DFT results

| Crystal | Symmetry | Functional | Excess enthalpy over a mechanical mixture of C2/m Sr2SiF8 and C2/m Sr2GeF8 [meV/atom] |
|---|---|---|---|
| Sr4SiGeF16 | C2/m | r2SCAN meta-GGA | 1.384 |